Computed values

1. monoclinic Hf5SnN6 (C2/m, monoclinic): r²SCAN DOS near EF (about ±0.4 eV) 0.268 states/eV per atom